Crystal; Space group; Case; Theory; Remark; Result
C2WZr; P-6m2, No. 187; -; PBEsol; -; "density of states within about 0.2 eV of the Fermi level 0.175 states/eV per atom; shear modulus (Hill average) 163.6 GPa; Young's modulus (Hill average) 417.1 GPa; elastic constant C11 556.0 GPa; elastic constant C12 193.2 GPa; elastic constant C13 162.6 GPa"
L11 PtAg; R-3m; (10-10) surface, 4.9 Å film; PBE; doubtful; density of states within about 0.2 eV of the Fermi level 0.709 states/eV per atom
HfSi (hafnium monosilicide); -; film, in (100) orientation,, approx. thickness 10 Å, Pt instead of the outermost Hf; PBEsol; -; density of states within about 0.2 eV of the Fermi level 0.454 states/eV per atom
Ge2Pd6Si; P-62m, No. 189; -; PBE; -; density of states within about 0.2 eV of the Fermi level 0.258 states/eV per atom
AgAu2Pt3; C2, No. 5; (100) surface plane, 7.0-Å-thick slab; PBEsol; -; density of states within about 0.2 eV of the Fermi level 0.839 states/eV per atom
GeSiW; Pmmn, No. 59; (010) surface plane, 12.1-Å-thick slab; PBE; -; density of states within about 0.2 eV of the Fermi level 0.653 states/eV per atom
rock-salt SiC; Fm-3m; -; PW91; -; density of states within about 0.2 eV of the Fermi level 0.149 states/eV per atom
Heusler Ag2LiSn; -; (110) surface plane, 4.6-Å-thick slab; PBEsol; -; density of states within about 0.2 eV of the Fermi level 0.343 states/eV per atom
ReSi4V; C2/m, No. 12; (100) surface plane, 11.5-Å-thick slab; PBEsol; -; density of states within about 0.2 eV of the Fermi level 0.537 states/eV per atom
orthorhombic nickel germanide; Pnma, No. 62; (100) surface plane, 10.6-Å-thick slab; PBE; -; density of states within about 0.2 eV of the Fermi level 0.447 states/eV per atom
ordered NbAs0.5P0.5; Imm2, No. 44; (010) surface plane, 8.5-Å-thick slab; r2SCAN; -; density of states within about 0.2 eV of the Fermi level 0.645 states/eV per atom
PdZn; R-3m, No. 166; -; PBE; -; "density of states within about 0.2 eV of the Fermi level 0.364 states/eV per atom; mean Fermi velocity 8.173 10⁵ m/s"
MnNaP; P4/nmm, No. 129; (100) surface plane, 11.1-Å-thick slab; PBEsol; -; "density of states within about 0.2 eV of the Fermi level 0.557 states/eV per atom; spin polarisation near the Fermi level -41.43 %; largest spin moment on one atom 2.508 μB"
IrCu; R-3m; -; vdW-DF-cx; -; "density of states within about 0.2 eV of the Fermi level 1.159 states/eV per atom; mean Fermi velocity 3.745 10⁵ m/s"
CGeSi2; P3m1, No. 156; -; r2SCAN; -; density of states within about 0.2 eV of the Fermi level 0.126 states/eV per atom
ZrTi2; P-6m2; (11-20) surface, 4.7 Å film; LDA; -; density of states within about 0.2 eV of the Fermi level 1.586 states/eV per atom
MoP4; C2/c; (001) surface, 11.0 Å film; LDA; -; density of states within about 0.2 eV of the Fermi level 0.317 states/eV per atom
ordered W0.5Mo0.5Te2; Pmn21, No. 31; 2D sheet, 1L; r²SCAN+rVV10; -; density of states within about 0.2 eV of the Fermi level 0.136 states/eV per atom
Al3C3Zn; R3m, No. 160; (11-20) surface plane, 8.4-Å-thick slab; PBEsol; -; density of states within about 0.2 eV of the Fermi level 0.394 states/eV per atom
Nb (niobium); -; film, in (110) orientation,, approx. thickness 12 Å, Ag instead of the outermost Nb; WC; -; density of states within about 0.2 eV of the Fermi level 0.968 states/eV per atom
ordered Hf0.25Ti0.75; -; film, in (0001) orientation,, thickness: approx. 9 Å; PBEsol; -; density of states within about 0.2 eV of the Fermi level 1.556 states/eV per atom
phi-AgIn2; I4/mcm, No. 140; (101) surface plane, 10.8-Å-thick slab; PBEsol; doubtful; density of states within about 0.2 eV of the Fermi level 0.391 states/eV per atom
MgO2Pd; R-3m, No. 166; (10-10) surface plane, 3.5-Å-thick slab; PBEsol; -; density of states within about 0.2 eV of the Fermi level 0.738 states/eV per atom
ordered Ta0.25Nb0.75; Fm-3m, No. 225; -; PBEsol; -; "density of states within about 0.2 eV of the Fermi level 1.454 states/eV per atom; mean Fermi velocity 5.384 10⁵ m/s"
MoNW; I41md, No. 109; -; PBEsol; -; density of states within about 0.2 eV of the Fermi level 0.642 states/eV per atom
Zn (zinc); -; film, in (10-10) orientation,, approx. thickness 11 Å, Mg instead of the outermost Zn; PBEsol; -; density of states within about 0.2 eV of the Fermi level 0.322 states/eV per atom
B2 RuAl; Pm-3m; -; PBE; -; "density of states within about 0.2 eV of the Fermi level 0.785 states/eV per atom; mean Fermi velocity 5.611 10⁵ m/s"
NbSiC2; R3m; (11-20) surface, 8.0 Å film; PBE; -; density of states within about 0.2 eV of the Fermi level 0.279 states/eV per atom
Cu2Zn; I4/mmm, No. 139; (100) surface plane, 5.3-Å-thick slab; PBE; -; density of states within about 0.2 eV of the Fermi level 0.322 states/eV per atom
ordered Ga0.25Al0.75; C2/m, No. 12; -; PBE; -; density of states within about 0.2 eV of the Fermi level 0.409 states/eV per atom
PdSe2; Pa-3; (010) surface, 9.4 Å film; PBE; doubtful; density of states within about 0.2 eV of the Fermi level 0.474 states/eV per atom
BiTaSe4; P2/m; sheet, 2 layers; LDA; doubtful; density of states within about 0.2 eV of the Fermi level 0.140 states/eV per atom